the dissociation of adsorbed N2O into adsorbed NO and N on CO-precovered Mo(110) (10.7 CO per nm²) (lateral cell area: 1.12 nm²) was studied in harmonic transition-state theory on RPBE//rev-vdW-DF2 (remark: the barrier may be too high, as the path starts above the reactants' lowest state), where its log10 of the backward rate constant in s⁻¹ (300 °C, per site at unit coverages) equals 0.2.